DFT results

Task: estimate the RPBE//rev-vdW-DF2 result for the reaction Rh(CH2CHCHCH2)(Cp)* → Rh(CH2CHCHCH)(Cp)* + H* on Rh(111) precovered with 1.9 (Cp) per nm² (lateral cell area: 1.57 nm²) (remark: an adsorbate's ring lies on the surface, and has nearly left its metal; an adsorbed state may be short-lived; the reactant is unbound in this method, so this means little).
Answer: activation energy from the adsorbed reactant 0.78 eV

Task: estimate the RPBE//rev-vdW-DF2 result for the reaction Ir(cyclo[CH2CH2CHCHCH2CHCHCH])(Cp)* → Ir(Cp)* + cyclo[CH2CH2CHCHCH2CHCHCH]* on Ir(100) (remark: an adsorbate's ring lies on the surface, and has nearly left its metal; a much lower path may exist; an earlier saddle may be higher).
Answer: activation energy from the adsorbed reactant 1.30 eV

Task: estimate the RPBE//rev-vdW-DF2 result for the reaction Ru(EtCp)2* → Ru(EtCp)* + (EtCp)* on Ru(10-15) precovered with 5.9 NH per nm² (lateral cell area: 1.69 nm²) (remark: the layer rearranges into a higher form than its reference, and a lower one may exist; an adsorbate's ring lies on the surface, and has nearly left its metal; an adsorbed state may be short-lived; the barrier may be too high, as the path starts above the reactants' lowest state; the search may have missed a lower arrangement of the layer; the reactant is unbound in this method, so this means little).
Answer: activation energy from the adsorbed reactant 0.73 eV

Q: What does optB88-vdW//rev-vdW-DF2 give for the elementary step MoO2I2* → MoOI2* + O* on Al-covered Mo(321) with 5.4 preadsorbed Al atoms per nm² (lateral cell area: 1.11 nm²) (remark: the same calculation in rev-vdW-DF2 missed its lab check on clean surfaces' barriers; it may split as it lands)?
A: The activation energy from the adsorbed reactant is 0.31 eV.